{"formula": "Al3CoCr2", "sg": "P4/mmm, #123", "xc": "PBEsol", "remark": "not the ground state", "DOS within ~0.2 eV of E_F [states/eV per atom]": 0.664, "near-E_F spin polarization [%]": -6.10, "Hill shear modulus [GPa]": 80.38, "E_VRH [GPa]": 202.3, "elastic modulus C11 [GPa]": 196.8, "elastic modulus C12 [GPa]": 77.14}